Formula & Space group & Method & Remark & ΔE relative to I41/a [meV atom⁻¹] \\
\hline
YNbO$_4$ & I4$_1$/amd, #141 & DFT-LDA & doubtful: it includes the strain energy of another functional's geometry & 141.2 \\